AlGaN2 (Pmc21) by MACE-MPA-0 (machine-learned potential) -> energy of mixing from GaN and AlN in the P63mc structure 1.116 meV/atom